DFT results

With HSE03, we obtain for WMo₃Te₈ [Imm2, No. 44] (remark: doubtful: the step to a band edge, which was taken from another method's bands, may not hold here) a computed widest band gap in the vicinity of the Fermi level of 1.023 eV and a computed occupied-unoccupied gap of 1.023 eV.